At the r²SCAN level, CsBiRe2O9 [P-1] shows an ε$_{∞}$ of 3.15, a lowest zone-center optical phonon frequency of 28 cm⁻¹ and a maximum zone-center phonon frequency with LO-TO splitting of 1006 cm⁻¹. According to r²SCAN, Na$_{2}$Te$_{4}$O$_{11}$ [Imm2, No. 44] has an ε$_{∞}$ of 4.16, a min. optical phonon freq. of 61 cm⁻¹, a maximum zone-center phonon frequency with LO-TO splitting of 784 cm⁻¹ and a vibrational frequency of sodium moving in phase with its own copies of 136 cm⁻¹. According to r²SCAN, Sc$_{3}$AsO$_{6}$ [I2$_{1}$3, No. 199] has an ε$_{∞}$ of 4.66. According to r²SCAN, sodium tungstate [Fddd, No. 70] has an ε$_{∞}$ of 2.57, a lowest zone-center optical phonon frequency of -3 cm⁻¹ and a maximum zone-center phonon frequency with LO-TO splitting of 950 cm⁻¹.